Compound  Symmetry  Theory  Result
SrAgZn2Ge  Imm2  r2SCAN  plasma energy 5.31 eV; √⟨v_F²⟩ 8.36 ×10⁵ m/s; resistivity–mean free path product (ρλ) 15.3 ×10⁻¹⁶ Ω m²; ω_p,min 4.63 eV; maximum plasma frequency 6.42 eV; ρ_0λ along the best axis 12.3 ×10⁻¹⁶ Ω m²
CaMgAg2Ga2  P-3m1  r2SCAN  plasma energy 5.80 eV; √⟨v_F²⟩ 8.50 ×10⁵ m/s; resistivity–mean free path product (ρλ) 13.1 ×10⁻¹⁶ Ω m²; ω_p,min 3.76 eV; maximum plasma frequency 6.58 eV; ρ_0λ along the best axis 10.5 ×10⁻¹⁶ Ω m²
ZrPd₄Sn  Cmmm, no. 65  r2SCAN  plasma energy 4.87 eV; √⟨v_F²⟩ 6.06 ×10⁵ m/s; resistivity–mean free path product (ρλ) 13.2 ×10⁻¹⁶ Ω m²; ω_p,min 3.99 eV; maximum plasma frequency 5.66 eV; ρ_0λ along the best axis 9.70 ×10⁻¹⁶ Ω m²
Ni2Ir  Immm  r2SCAN  plasma energy 5.46 eV; √⟨v_F²⟩ 3.97 ×10⁵ m/s; resistivity–mean free path product (ρλ) 7.90 ×10⁻¹⁶ Ω m²; ω_p,min 4.57 eV; maximum plasma frequency 6.73 eV; ρ_0λ along the best axis 5.14 ×10⁻¹⁶ Ω m²
Y₃Au₄Zn₂  Amm2, no. 38  r2SCAN  plasma energy 4.34 eV; √⟨v_F²⟩ 5.17 ×10⁵ m/s; resistivity–mean free path product (ρλ) 14.5 ×10⁻¹⁶ Ω m²; ω_p,min 3.79 eV; maximum plasma frequency 5.03 eV; ρ_0λ along the best axis 9.61 ×10⁻¹⁶ Ω m²
Sr₂CaAu₄Al₃  P4̄m2, no. 115  r2SCAN  plasma energy 4.07 eV; √⟨v_F²⟩ 5.33 ×10⁵ m/s; resistivity–mean free path product (ρλ) 17.3 ×10⁻¹⁶ Ω m²; ω_p,min 2.83 eV; maximum plasma frequency 4.56 eV; ρ_0λ along the best axis 13.6 ×10⁻¹⁶ Ω m²
Pd₈Cu₂Ga  C2/m, no. 12  r2SCAN  plasma energy 3.93 eV; √⟨v_F²⟩ 3.07 ×10⁵ m/s; resistivity–mean free path product (ρλ) 13.2 ×10⁻¹⁶ Ω m²; ω_p,min 3.42 eV; maximum plasma frequency 4.46 eV; ρ_0λ along the best axis 11.5 ×10⁻¹⁶ Ω m²
UAuGe  P6₃/mmc, no. 194  r2SCAN  plasma energy 1.70 eV; √⟨v_F²⟩ 1.63 ×10⁵ m/s; resistivity–mean free path product (ρλ) 30.5 ×10⁻¹⁶ Ω m²; ω_p,min 1.40 eV; maximum plasma frequency 2.18 eV; ρ_0λ along the best axis 19.6 ×10⁻¹⁶ Ω m²
UHfSe₄  C2/m, no. 12  r²SCAN+rVV10  plasma energy 1.38 eV; √⟨v_F²⟩ 2.41 ×10⁵ m/s; resistivity–mean free path product (ρλ) 71.1 ×10⁻¹⁶ Ω m²; ω_p,min 0.17 eV; maximum plasma frequency 1.96 eV; ρ_0λ along the best axis 40.1 ×10⁻¹⁶ Ω m²
Zr3SbS8  R-3m  r²SCAN+rVV10  plasma energy 1.95 eV; √⟨v_F²⟩ 4.77 ×10⁵ m/s; resistivity–mean free path product (ρλ) 62.9 ×10⁻¹⁶ Ω m²; ω_p,min 0.36 eV; maximum plasma frequency 2.37 eV; ρ_0λ along the best axis 42.5 ×10⁻¹⁶ Ω m²
WAl₅  R3̄c, no. 167  r2SCAN  plasma energy 3.96 eV; √⟨v_F²⟩ 6.14 ×10⁵ m/s; resistivity–mean free path product (ρλ) 21.5 ×10⁻¹⁶ Ω m²; ω_p,min 3.92 eV; maximum plasma frequency 3.98 eV; ρ_0λ along the best axis 21.0 ×10⁻¹⁶ Ω m²
Sc2SbS  R3m  r2SCAN  plasma energy 3.01 eV; √⟨v_F²⟩ 3.63 ×10⁵ m/s; resistivity–mean free path product (ρλ) 20.1 ×10⁻¹⁶ Ω m²; ω_p,min 1.92 eV; maximum plasma frequency 3.42 eV; ρ_0λ along the best axis 15.9 ×10⁻¹⁶ Ω m²
Ti₅Ta₂Nb₄  C2/m, no. 12  r2SCAN  plasma energy 3.44 eV; √⟨v_F²⟩ 2.33 ×10⁵ m/s; resistivity–mean free path product (ρλ) 10.6 ×10⁻¹⁶ Ω m²; ω_p,min 2.48 eV; maximum plasma frequency 4.27 eV; ρ_0λ along the best axis 7.02 ×10⁻¹⁶ Ω m²
Rb2Sn2BiP  P3m1  r²SCAN+rVV10  plasma energy 0.33 eV; √⟨v_F²⟩ 2.24 ×10⁵ m/s; ω_p,min 0.04 eV; maximum plasma frequency 0.40 eV; ρ_0λ along the best axis 772 ×10⁻¹⁶ Ω m²
BaTaS₃  Pnma, no. 62  r2SCAN  plasma energy 4.19 eV; √⟨v_F²⟩ 7.67 ×10⁵ m/s; resistivity–mean free path product (ρλ) 21.5 ×10⁻¹⁶ Ω m²; ω_p,min 4.18 eV; maximum plasma frequency 4.21 eV; ρ_0λ along the best axis 21.3 ×10⁻¹⁶ Ω m²
Hf₂Cu₄ZnAl  P3̄m1, no. 164  r2SCAN  plasma energy 3.57 eV; √⟨v_F²⟩ 4.51 ×10⁵ m/s; resistivity–mean free path product (ρλ) 19.1 ×10⁻¹⁶ Ω m²; ω_p,min 2.46 eV; maximum plasma frequency 4.01 eV; ρ_0λ along the best axis 16.0 ×10⁻¹⁶ Ω m²
Ca4ZrTa3N8  R-3m  r2SCAN  plasma energy 4.65 eV; √⟨v_F²⟩ 6.19 ×10⁵ m/s; resistivity–mean free path product (ρλ) 14.8 ×10⁻¹⁶ Ω m²; ω_p,min 3.73 eV; maximum plasma frequency 5.05 eV; ρ_0λ along the best axis 12.8 ×10⁻¹⁶ Ω m²
NbIr2Pt  P4/mmm  r2SCAN  plasma energy 4.99 eV; √⟨v_F²⟩ 4.87 ×10⁵ m/s; resistivity–mean free path product (ρλ) 10.7 ×10⁻¹⁶ Ω m²; ω_p,min 4.84 eV; maximum plasma frequency 5.06 eV; ρ_0λ along the best axis 10.3 ×10⁻¹⁶ Ω m²
YBi₂F₁₁  Ibam, no. 72  r2SCAN  plasma energy 0.76 eV; √⟨v_F²⟩ 2.52 ×10⁵ m/s; resistivity–mean free path product (ρλ) 221 ×10⁻¹⁶ Ω m²; ω_p,min 0.19 eV; maximum plasma frequency 1.22 eV; ρ_0λ along the best axis 91.5 ×10⁻¹⁶ Ω m²
Sc₂MgPd  P4/mmm, no. 123  r2SCAN  plasma energy 4.22 eV; √⟨v_F²⟩ 4.86 ×10⁵ m/s; resistivity–mean free path product (ρλ) 13.7 ×10⁻¹⁶ Ω m²; ω_p,min 3.67 eV; maximum plasma frequency 4.48 eV; ρ_0λ along the best axis 12.5 ×10⁻¹⁶ Ω m²
ScNiSi₃  Cmmm, no. 65  r2SCAN  plasma energy 4.13 eV; √⟨v_F²⟩ 6.27 ×10⁵ m/s; resistivity–mean free path product (ρλ) 19.4 ×10⁻¹⁶ Ω m²; ω_p,min 2.61 eV; maximum plasma frequency 4.75 eV; ρ_0λ along the best axis 15.1 ×10⁻¹⁶ Ω m²
Tl₂Ta₂O₇  Fd3̄m, no. 227  r2SCAN  plasma energy 0.28 eV; √⟨v_F²⟩ 1.26 ×10⁵ m/s; resistivity–mean free path product (ρλ) 888 ×10⁻¹⁶ Ω m²
SrRuPF  P4/nmm, no. 129  r2SCAN  plasma energy 2.58 eV; √⟨v_F²⟩ 4.47 ×10⁵ m/s; resistivity–mean free path product (ρλ) 38.6 ×10⁻¹⁶ Ω m²; ω_p,min 0.13 eV; maximum plasma frequency 3.16 eV; ρ_0λ along the best axis 25.8 ×10⁻¹⁶ Ω m²
LaIr4Zn8  I4/mmm  r2SCAN  plasma energy 4.47 eV; √⟨v_F²⟩ 5.98 ×10⁵ m/s; resistivity–mean free path product (ρλ) 16.0 ×10⁻¹⁶ Ω m²; ω_p,min 3.61 eV; maximum plasma frequency 4.84 eV; ρ_0λ along the best axis 14.4 ×10⁻¹⁶ Ω m²
Co₄Al₃Si  P4/mmm, no. 123  r2SCAN  plasma energy 4.48 eV; √⟨v_F²⟩ 5.38 ×10⁵ m/s; resistivity–mean free path product (ρλ) 14.3 ×10⁻¹⁶ Ω m²; ω_p,min 4.41 eV; maximum plasma frequency 4.61 eV; ρ_0λ along the best axis 14.2 ×10⁻¹⁶ Ω m²
CaNiRh₂B  P4/mmm, no. 123  r2SCAN  plasma energy 3.69 eV; √⟨v_F²⟩ 3.73 ×10⁵ m/s; resistivity–mean free path product (ρλ) 15.3 ×10⁻¹⁶ Ω m²; ω_p,min 3.33 eV; maximum plasma frequency 3.86 eV; ρ_0λ along the best axis 14.1 ×10⁻¹⁶ Ω m²
Sc₂Ni₂Zn₃  C2/m, no. 12  r2SCAN  plasma energy 4.15 eV; √⟨v_F²⟩ 4.36 ×10⁵ m/s; resistivity–mean free path product (ρλ) 13.7 ×10⁻¹⁶ Ω m²; ω_p,min 2.79 eV; maximum plasma frequency 5.03 eV; ρ_0λ along the best axis 9.95 ×10⁻¹⁶ Ω m²
FeAlAm3S7  P63  r2SCAN  plasma energy 0.60 eV; √⟨v_F²⟩ 0.64 ×10⁵ m/s; resistivity–mean free path product (ρλ) 99.1 ×10⁻¹⁶ Ω m²; ω_p,min 0.54 eV; maximum plasma frequency 0.69 eV; ρ_0λ along the best axis 73.3 ×10⁻¹⁶ Ω m²
HfPdZn₁₁  C2/m, no. 12  r2SCAN  plasma energy 5.10 eV; √⟨v_F²⟩ 7.74 ×10⁵ m/s; resistivity–mean free path product (ρλ) 15.4 ×10⁻¹⁶ Ω m²; ω_p,min 4.56 eV; maximum plasma frequency 5.96 eV; ρ_0λ along the best axis 12.0 ×10⁻¹⁶ Ω m²
Rh₄Pb₅  Fmmm, no. 69  r2SCAN  plasma energy 2.92 eV; √⟨v_F²⟩ 4.30 ×10⁵ m/s; resistivity–mean free path product (ρλ) 27.1 ×10⁻¹⁶ Ω m²; ω_p,min 2.41 eV; maximum plasma frequency 3.74 eV; ρ_0λ along the best axis 18.6 ×10⁻¹⁶ Ω m²
MgAg₆Zn₆  Immm, no. 71  r2SCAN  plasma energy 5.98 eV; √⟨v_F²⟩ 9.17 ×10⁵ m/s; resistivity–mean free path product (ρλ) 13.3 ×10⁻¹⁶ Ω m²; ω_p,min 5.47 eV; maximum plasma frequency 6.27 eV; ρ_0λ along the best axis 12.6 ×10⁻¹⁶ Ω m²
BiP2O7  P21/c  r2SCAN  plasma energy 0.90 eV; √⟨v_F²⟩ 1.71 ×10⁵ m/s; resistivity–mean free path product (ρλ) 120 ×10⁻¹⁶ Ω m²; ω_p,min 0.30 eV; maximum plasma frequency 1.11 eV; ρ_0λ along the best axis 81.5 ×10⁻¹⁶ Ω m²